trigonal yttrium scandium aluminum nitride YScAlN3 (space group P3m1, #156) | DFT-PBEsol | energy of formation: -1.60 eV/atom
tetragonal Fe-Ni-Zn compound Fe3Ni5Zn2 (space group P4/mmm, #123) | PET-OMat-S (machine-learned potential) | energy of formation: -0.12 eV/atom
monoclinic yttrium scandium aluminum nitride YSc2AlN4 (space group P2, #3) | PET-OMAD-S+D3(BJ) (machine-learned potential) | energy of formation: -1.82 eV/atom
hexagonal cobalt zirconium nickel germanide Co6ZrNiGe5 (space group P-6m2, #187) | PET-OMat-S (machine-learned potential) | energy of formation: -0.24 eV/atom